Task: estimate the r2SCAN-D4//ωB97X-D3(BJ) result for the gas-phase dissociation MoO(acac)2 → MoO(acac) + acac (acac: acetylacetonato) (remark: not checked against measurements; a ground state's spin is unsure).
Answer: dissociation energy at 0 K 4.05 eV

Q: What does B2GP-PLYP-D3(BJ)//ωB97X-D3(BJ) give for the vapor-phase elimination of atomic Cl from MoSCl₃ to give MoSCl₂ (remark: not checked against measurements; spin-contaminated)?
A: The dissociation energy at 0 K is 3.65 eV.

Q: What does B2GP-PLYP-D3(BJ)//ωB97X-D3(BJ) give for the gas-phase dissociation GeH3(SiMe3) → GeH3 + SiMe3 (remark: not checked against measurements)?
A: The dissociation energy at 0 K is 3.27 eV.

Q: What does B2GP-PLYP-D3(BJ)//ωB97X-D3(BJ) give for the gas-phase dissociation Ru(CO)3(NCMe) → Ru(CO)3 + MeCN (NCMe: acetonitrile) (remark: not checked against measurements)?
A: The dissociation energy at 0 K is 1.58 eV.

Q: What does B2GP-PLYP-D3(BJ)//ωB97X-D3(BJ) give for the gas-phase dissociation WF5(SMe) → WF4(SMe) + F (remark: not checked against measurements)?
A: The dissociation energy at 0 K is 4.21 eV.

Task: estimate the r2SCAN-D4//ωB97X-D3(BJ) result for the gas-phase dissociation MgCp(SMe) → Mg(SMe) + Cp (remark: not checked against measurements).
Answer: dissociation energy at 0 K 3.41 eV

Q: What does PBE0-D3(BJ)//ωB97X-D3(BJ) give for the vapor-phase elimination of atomic O from HO₂ to give OH (parent molecule: hydroperoxyl radical) (remark: not checked against measurements)?
A: The dissociation energy at 0 K is 2.89 eV.

Task: estimate the r2SCAN-D4//ωB97X-D3(BJ) result for In(SiH₃)(g) dissociating to In(g) and SiH₃(g) (remark: not checked against measurements).
Answer: dissociation energy at 0 K 1.92 eV

Q: What does PBE0-D3(BJ)//ωB97X-D3(BJ) give for the gas-phase dissociation Co(NMe2) → Co + NMe2 (remark: not checked against measurements; a ground state's spin is unsure; an electronic state is unsure)?
A: The dissociation energy at 0 K is 2.18 eV.

Q: What does ωB97M-V//ωB97X-D3(BJ) give for the gas-phase dissociation Ta(NEt)Br3 → Ta(NEt)Br2 + Br (remark: not checked against measurements)?
A: The dissociation energy at 0 K is 4.12 eV.

Task: estimate the PBE0-D3(BJ)//ωB97X-D3(BJ) result for the gas-phase dissociation Nb(NtBu)F2 → Nb(NtBu)F + F (remark: not checked against measurements).
Answer: dissociation energy at 0 K 6.28 eV

Task: estimate the ωB97M-V//ωB97X-D3(BJ) result for the gas-phase dissociation PH → P + H (remark: not checked against measurements).
Answer: dissociation energy at 0 K 3.10 eV